Computed values

tantalum niobium carbide (TaNbC2) (P-6m2), (11-20) facet, 6.1 Å thick film by PBEsol -> E_surf 2.8 J/m2
ZrTaS2Se2 (Pm), free-standing 2D crystal, 3-layer stack by rev-vdW-DF2 (remark: doubtful) -> electron work function 5.4 eV
scandium indium gallium nitride (Sc3InGa2N6) (R3) by PBE -> density 4.752 g/cm^3, ⟨dNN⟩ 2.033 Å, lattice parameter a 5.972 Å, unit cell dimension c 16.06 Å, average distance from In to its 4 nearest neighbors 2.204 Å, average distance from Ga to its 4 nearest neighbors 2.006 Å
potassium platinum sulfide (KPt2S3) (R-3m), neutral Pt-on-S antisite (PtS), 24-atom cell, chemical potentials of the pure elements by r2SCAN -> formation enthalpy 2.7 eV
guanajuatite (Bi2Se3), (001) facet, 22.9 Å thick film by PBE+D4 -> electron affinity 4.4 eV
indium aluminum phosphide (InAlP2) (R3m) by PET-OMAD-S (machine-learned potential) -> volume per atom 23 A^3/atom
Ni2SbTe2 (P63/mmc) by rev-vdW-DF2 -> mean density of states in a window of roughly ±0.4 eV centred on EF 0.540 states/eV per atom
Li-Cu compound LiCu3 (I4/mmm), (100) facet, 5.5 Å thick film by PBE -> ⟨dNN⟩ 2.490 Å, film thickness (nucleus to nucleus) 4.108 Å, minimum distance between any two atoms 2.396 Å
BaSrHfTiO6 (F-43m) by PBE -> volume per atom 14 A^3/atom
In5SiGa2Te2Se6 (Cm), dopant pair: middle by PBE+D3 -> computed energy gap between occupied and unoccupied states 0.000 eV
rhombohedral LaGaO3 (R-3c) by PBEsol -> formation enthalpy -2.8 eV/atom
B1 PbS, neutral S self-interstitial (S_i), simulation box of 32 atoms by HSE06 -> computed largest gap near EF 0.693 eV, computed energy gap between occupied and unoccupied states 0.693 eV [experiment: undoped PbS (Fm-3m): band gap 0.39 eV (300 K)]